First-principles data

Q: What does HSE06 give for MgGe(BO3)2 (R-3)?
A: The calculated smallest direct band-gap energy E_g,dir is 6.75 eV and the calculated band gap in the presence of spin-orbit coupling is 6.59 eV.

Task: estimate the HSE06 result for Mn2 N4 W1 Zn1 (P-42m).
Answer: calculated smallest direct band-gap energy E_g,dir 2.47 eV, mass per unit volume 6.81 g/cc and energy above the lowest-energy combination of other phases 15 meV/atom